Simulation summary

Fe2PI (P-6m2, #187) by revPBE -> E_form 0.17 eV per atom
Mg2HoCoCu8 (P63/mmc) by GGA-PBE -> E_form -0.15 eV per atom
GeSi3O8 (Cmmm) by GGA-PBEsol -> E_form -2.56 eV per atom
CoNi5Cu2Al8 (Cmmm, #65) by GGA-PBEsol -> E_form -0.56 eV per atom
PtAg6CuAl8 (Pmmm, #47) by GGA-PBE (remark: doubtful: it includes the strain energy of another functional's geometry) -> E_form -0.11 eV per atom
MoAlN (P4/nmm, #129) by GGA-PBE -> E_form -0.14 eV per atom
ordered Cd0.8Hg0.2S (R3m, #160) by PW91 -> E_form -0.63 eV per atom
TeMoO6 (P4/mbm, #127) by GGA-PBE (remark: doubtful: it includes the strain energy of another functional's geometry) -> E_form -1.12 eV per atom